Simulation summary

* Sc3FeC4 [Immm]: DFT (LDA) ΔHf -0.59 eV per atom
* SrPbHfTiO6 [I-4], +2% biaxial strain in the (100) plane: DFT (PBE) mean atomic volume 13.6 A^3/atom
* aluminum nitride (AlN): GW (G₀W₀@PBE) calculated band gap 5.78 eV [experiment: band gap = 6.2 eV (wurtzite, 298 K)]
* BaCuIrAs2 [I-4m2]: DFT (r2SCAN) D(E) averaged from about 0.4 eV below to about 0.4 eV above EF 0.621 states/eV per atom
* KLaTi2O6 [P4/mmm], +2% isotropic strain within the (001) plane: PET-OMAD-S (machine-learned potential) strain energy per atom 10.36 meV atom⁻¹, mean in-plane stress σ∥ (positive = tensile) 6.465 GPa
* SrSnS3 [R3m], under 1.5 GPa: HSE06@PBE calculated band gap 0.72 eV
* MnZn4 [Im-3m], +1% [001] uniaxial strain: DFT (PBEsol) (remark: not the ground state) mean atomic volume 18.0 A^3/atom
* HgBe3S4 [Pm], at 4.5 GPa: DFT (PBEsol) total (electronic + ionic) dielectric constant 9.6